When tantalum at an interstitial site (Ta(i)) in monoclinic HfO2 (net spin 0 μB at charge +1 and 1 μB at charge 0) is calculated with DFT-r2SCAN (remark: from an extrapolated curve; such values missed their lab check), the lattice relaxation energy in charge state 0, starting from the relaxed structure of charge state +1 is 1.19 eV and the SHR in charge state 0, from the geometry of charge state +1 is 43.
We ran DFT-r2SCAN on a Zn atom (neighbours O at 1.87, 1.95, 1.96 and 2.01 Å; nearest metal Zn at 2.88 Å; 2.41 Å from the defect) at an O vacancy (charge +1; the missing O was bonded to 4 Zn; nearest metals Zn at 1.8 Å, Zn at 1.9 Å, Zn at 2.4 Å, Zn at 3.0 Å and Zn at 3.1 Å) in non-crystalline Ga-Zn oxide of metal composition Ga:Zn = 1:5 (remark: not checked against measurements; a learned potential made the glass; the isotropic part lacks core polarization; this form is never the stable one in HSE06) and found that its ⁶⁷Zn isotropic hyperfine parameter A_iso is -7.6 MHz, its principal ⁶⁷Zn HFCC (smallest in magnitude) is -6.8 MHz, its ⁶⁷Zn hyperfine principal value (intermediate in magnitude) is -7.4 MHz and its zinc-67 principal hyperfine parameter A of largest magnitude is -8.7 MHz.
We ran r2SCAN-D4//PBE0-D3(BJ) on the gas-phase reaction Ta(SiCl3)Cl4 → TaCl4 + SiCl3 (remark: not checked against measurements) and found that its bond dissociation enthalpy, ΔH_298 is 177.0 kJ/mol.
We ran rev-vdW-DF2 on CO2 on the (321) surface of molybdenum (remark: this method missed its lab check on binding energies) and found that its ΔG of adsorption at 200 °C and a pressure of 10 Pa, harmonic adsorbate model is -0.91 eV, its ΔG of adsorption at 300 °C and a pressure of 10 Pa, harmonic adsorbate model is -0.66 eV and its ΔG of adsorption at 400 °C and a pressure of 10 Pa, harmonic adsorbate model is -0.42 eV.